DFT results

Compound & Space group & System & Functional & Surface energy [J/m²] \\
\hline
Rb2S5 & P212121 & (110) surface & r2SCAN+rVV10 & 0.3 \\
SrPtAs (strontium platinum arsenide) & P63/mmc & (10-12) facet & r2SCAN+rVV10 & 0.9 \\